Calculated properties

DFT (r2SCAN) run on CuCrS2 [R3m] finished: effective mass of electrons in the (001) plane = 1.6 mₑ, electron effective mass me* along the c direction = 44 mₑ
r2SCAN+rVV10 run on C16H20N2 [P2_1/c, monoclinic] finished: me* at 6° from the ab-plane normal = 1.1 mₑ, electron effective mass along b = 6.4 mₑ, electron effective mass in a direction tilted 6 degrees from the a axis = 9.3 mₑ
r2SCAN+rVV10 run on RbCaTmBr6 [P-31c] finished: effective mass of electrons in the (001) plane = 4.2 mₑ, electron effective mass me* along the c direction = 8.8 mₑ
r2SCAN+rVV10 run on KMgBi [P4/nmm, tetragonal] finished: effective mass of electrons in the (001) plane = 0.10 mₑ, electron effective mass me* along the c direction = 0.12 mₑ
r2SCAN+U run on FeGe2O4 [P4_122, tetragonal] finished: effective mass of electrons in the (001) plane = 0.69 mₑ, electron effective mass me* along the c direction = 1.1 mₑ
DFT (r2SCAN) run on Ca2(Se2O5)(SeO3) [P-1, triclinic] finished: me* at 36° from the ab-plane normal = 0.95 mₑ, electron effective mass in a direction tilted 37 degrees from the a axis = 5.8 mₑ, me* at 7° from b = 18 mₑ
r2SCAN+rVV10 run on BaIn2As2 [P2_1/m, monoclinic] finished: electron effective mass along b = 0.11 mₑ, electron effective mass in a direction tilted 4 degrees from the a axis = 0.17 mₑ, me* at 4° from the ab-plane normal = 2.8 mₑ
DFT (r2SCAN) run on LiGd4CuO8 [Cmmm, orthorhombic] finished: a-axis electron effective mass = 1.0 mₑ, electron effective mass me* along the c direction = 1.0 mₑ